Simulation summary

At the PBE0-D3(BJ) level, the gas-phase reaction GeHI3 → GeHI2 + I shows a Ge-I bond distance to the departing ligand in the reactant complex of 2.501 Å, a summed Wiberg-Mayer bond order to the departing ligand of 0.96, a relaxed force constant of the bond that breaks of 170 N/m, a net charge on the dissociating ligand in the undissociated reactant from Bader analysis of -0.30 e and an unrelaxed electronic dissociation energy of 275 kJ/mol.